Task: estimate the r²SCAN+rVV10 result for antimony triselenide [P2$_{1}$/c].
Answer: energy of formation -0.26 eV/atom
In experiments on Sb2Se3 (Pnma), the formation enthalpy is -30.5 kcal/mol (298 K, high-temperature calorimetry).